First-principles data

Task: estimate the rev-vdW-DF2 on r2SCAN+rVV10 geometries result for Zn adatom on a free-standing 1T-PtS₂ monolayer containing a single top-layer S vacancy (remark: not checked against measurements; assumes that the spin changes freely).
Answer: barrier to pass through the sheet from where it lands (from above) 1.77 eV and barrier to pass through the sheet from where it lands (from below) 1.52 eV

Q: What does LC-ωPBE-D3(BJ)/SMD//B3LYP-D4 give for the cleavage of the Si–N bond of the silicon nitride cluster model Si(OH)₃-NHSiH₃ by H₃PO₄ in aqueous solution (with 2 extra explicit water molecules and 1 M etchant, via an associative route) (remark: this method missed its lab check; ωB97M-V's Si-N barriers are far below those from measured etch rates)?
A: The Gibbs energy barrier at 25 °C (largest rise from the reactants or any minimum reached first) is 37.0 kJ/mol and the log10 of the Eyring rate per bond in s⁻¹ (25 °C, 1 mol/L of etchant) is 6.3.

Task: estimate the r2SCAN on HSE06 geometries result for Y on Hf's site in HfZrO4 (Pc) (polar orthorhombic phase, Hf and Zr in alternate (001) planes, charge +1, spin 1, about C1 symmetry, nucleus: O with 1 Hf at 2.01 Å, 1 Zr at 2.13 Å and 1 Y at 2.40 Å, 2.36 Å from the atom with the most spin) (remark: a lower, rearranged state exists; the defect's images may have set the spin's place; in a test radical the isotropic part was over 25% off the all-electron value).
Answer: isotropic ¹⁷O hyperfine coupling a -25.1 MHz and axial ¹⁷O hyperfine coupling b (A∥ = a + 2b) -25.3 MHz

Task: estimate the binary-encounter-Bethe (BEB) theory on Hartree-Fock orbitals with an ωB97M-V threshold result for gaseous RuH2(PF3)4 (name: dihydridotetrakis(trifluorophosphine)ruthenium) (remark: not checked against measurements).
Answer: total electron-impact ionization cross section at 12 eV 0.155 Å², total electron-impact ionization cross section at 15 eV 1.13 Å² and total electron-impact ionization cross section at 20 eV 3.43 Å²

Q: What does r2SCAN meta-GGA give for an O atom (bonded to 3 In and 1 Ga; to 2 In and 1 Ga without the defect; 3.54 Å from the defect) at interstitial H (charge +1; as a hydroxyl; nearest metals Ga at 2.5 Å, In at 2.5 Å, Ga at 2.7 Å, In at 2.7 Å and Ga at 3.0 Å) in amorphous In-Ga-O with In:Ga = 3:1 (remark: not checked against measurements; a learned potential made the glass; includes a lasting rearrangement of the glass; without the cell's charged background, about 0.2 eV higher per unit of positive charge; with the core hole its sign may differ)?
A: The initial-state O 1s binding-energy shift (relative to its element's mean in the defect-free film) is 0.35 eV and the initial-state O 1s binding-energy shift (relative to the same atom without the defect) is 0.67 eV.

Q: What does DFT (PBEsol) give for the band of the Si-N stretch of NH bonded to Hf and Si (one mode per cell) at the reacting site before the step N-Hf(NH2)(NEtMe)2* + NH3 → N-Hf(NH2)2(NEtMe)* + HNEtMe (earlier: Hf(NEtMe)4 binds at N-H and loses NEtMe as HNEtMe, then NH3 replaces the grafted group's NEtMe with NH2, releasing HNEtMe) on (0001) surface of β-Si₃N₄ bearing 6.0 NH₂ and 6.0 NH per square nanometer (slab model with a cell area of 1.5 nm²) (remark: not checked against measurements)?
A: The infrared intensity (per cell, field normal to the surface) is 59 km/mol.

Q: What does rev-vdW-DF2 give for the band of the Si-O stretch of OH bonded to Si (mixed with the Si-O stretch of O bonded to Hf and Si; 2 modes per cell) at the reacting site after the step O-H* + O-Hf(C5H5)(NMe2)2* → (O)2Hf(C5H5)(NMe2)* + HNMe2 (earlier: HfCp(NMe2)3 binds at O-H and loses NMe2 as HNMe2) on amorphous SiO₂ with a surface OH density of 4.1 nm⁻² (slab model with a cell area of 1.5 nm²) (remark: one small patch, and a learned potential made the glass; the product may have lower forms)?
A: The mean length of the stretching bonds is 1.620 Å.

Task: estimate the HSE06-D3(BJ)//r2SCAN+rVV10 result for a neutral Se atom on Ge's site in (2×1) phase of H-covered Ge(001) (1.28 nm² simulation cell) (remark: r2SCAN+rVV10 missed its lab check; includes a rearrangement of the surface).
Answer: segregation energy from the ninth atomic layer to the top atomic layer (negative if favourable) -1.12 eV and segregation energy from the ninth atomic layer to the third atomic layer (under a dimer row) (negative if favourable) -0.81 eV

Task: estimate the DFT-LDA result for polar orthorhombic (Pca21) HfO2 with Se on 1.56% of the anion sites (stress-free, Hf32O63Se cell, single domain, axis 1 the long one and 3 along the polarization as counted from fluorite) (remark: not checked against measurements).
Answer: piezoelectric constant d33 -2.7 pm/V, piezoelectric constant d31 -1.4 pm/V, piezoelectric constant d32 -1.9 pm/V, piezoelectric constant d15 -1.7 pm/V, piezoelectric constant d24 8.1 pm/V and piezoelectric constant d33,f of a clamped film (along c) -3.89 pm/V

Q: What does ωB97X-D3(BJ) give for gas-phase ligand exchange between HfCl₄ and SiF₄ to form HfCl₃F and SiClF₃?
A: The Hf-Cl distance (reacting bond in the first reactant) is 2.31 Å, the Hf-Cl Mayer bond order (reacting bond in the first reactant) is 1.17, the Hirshfeld charge on the Hf in the first reactant is 0.66 e, the Si-F distance (reacting bond in the second reactant) is 1.57 Å, the Si-F Mayer bond order (reacting bond in the second reactant) is 1.20 and the Hirshfeld charge on the Si in the second reactant is 0.69 e.

Q: What does HSE06 hybrid DFT give for Ga vacancy near the interface of coherently strained Al₀.₂₅Ga₀.₇₅N on GaN(0001) (6.2 Å into GaN from interface 1, Ga-face (0001) GaN against Al₀.₂₅Ga₀.₇₅N, site bonded to 4 N, E_F at the GaN VBM, μ_Ga from α-Ga) (remark: one site in one model; the defect moves or rebonds away from this site; a hybrid's energy for a metal is a doubtful reference; not checked against measurements)?
A: The formation energy (charge +4) is 5.20 eV, the formation energy (charge +3) is 5.29 eV and the formation energy (charge +2) is 6.18 eV.

Task: estimate the rev-vdW-DF2//r2SCAN+rVV10 result for the reaction H* + Br* → HBr(g) (recombinative desorption) at neighbouring atoms of two dimers in one row (Ge-H and Sn-Br) on otherwise H-covered Ge(001)-2×1 (2.56 nm² cell) (remark: not checked against measurements).
Answer: reaction energy (to the separated products) 1.90 eV, reaction energy (to the adsorbed products, before desorption) 1.89 eV and desorption energy of the gaseous product 0.01 eV